First-principles data

DFT-r2SCAN run on LaAgAl3 (I-4m2) finished: resistivity times mean free path along worst axis = 25.1 ×10⁻¹⁶ Ω m²
r2SCAN+rVV10 run on monoclinic BaPt2BiSb (No. 11) finished: volume = 24.9 Å³/atom
DFT-r2SCAN run on tetragonal La2Ir3AuGe4 (No. 115) finished: calculated band gap with spin-orbit coupling = 0.00 eV
r2SCAN+U run on trigonal BaAg2MnV2O8 (No. 147) finished: mean electron effective mass = 4.10 m_e